Ge1 Ni4 Si3 (R3) (biaxial ε$_∥$ = -3%, (0001) plane) was studied in PBEsol (remark: doubtful), where its electronic DOS in a window of about ±0.2 eV centered on the Fermi energy equals 0.398 states/eV per atom. Within MACE-MPA-0 (machine-learned potential), Fe1 La2 P2 Se1 (P-6m2) is found to have a lowest zone-centre optic mode frequency (negative when imaginary) of 28.74 cm⁻¹. C5 Hf2 Ti2 W1 (R3m) (+2.25% strain applied along the [1-100] axis) was studied in MACE-MPA-0 (machine-learned potential), where its energy relative to the unstrained structure equals 7.186 meV per atom and its longitudinal stress in uniaxial tension (+) or compression (−) equals 9.118 GPa. cubic silver(I) oxide (+1.5% strain applied along the [110] axis) was studied in r2SCAN, where its calculated minimum direct band gap equals 0.225 eV. Experimentally, unstrained Ag2O (Pn-3m) has a band gap of 1.2 eV (300 K). Within PBEsol, Ba1 Be1 S2 (P3m1) is found to have a volume of 25.1 Å³ per atom. Within WC, N3 W2 Zr1 (P-3m1) is found to have an electronic DOS in a window of about ±0.2 eV centered on the Fermi energy of 0.431 states/eV per atom. Within PBE, Al1 Cu2 Ga1 O4 (P-3m1) (remark: doubtful) is found to have a hole effective mass (harmonic mean over directions) of 7.439 m_0. Within r2SCAN, wurtzite cadmium(II) oxide is found to have a lattice parameter along the a axis of 3.666 Å, a c of 5.661 Å, a volumetric mass density of 6.473 g/cc and an avg. NN distance r$_{NN}$ of 2.200 Å. As measured, CdO (cubic, Fm-3m) has a density of 8.238 g/cm³ (300 K, X-ray cell volume).